the surface-bound C atom on a slab of Ti₅Si₃(0001) with Si and Ti in the top layer (C coverage 2.1 atoms/nm², lowest-energy site) was studied in rev-vdW-DF2, where its height h of C above the top atoms of the bare surface equals -0.18 Å, its C–Si nearest-neighbour distance equals 1.92 Å, its C–Ti nearest-neighbour distance equals 1.95 Å and its net charge on carbon (Bader partitioning) equals -1.91 e.

Within rev-vdW-DF2, the transition state for diffusion of C into the stepped Ru(10-15) surface (1.0 C atoms/nm², between its most stable site up to 2.15 Å deep and that 2.15 to 4.3 Å deep) is found to have a height h of C above the top atoms of the bare surface of -4.78 Å, a C–Ru nearest-neighbour distance of 1.84 Å and a net charge on carbon (Bader partitioning) of -0.63 e.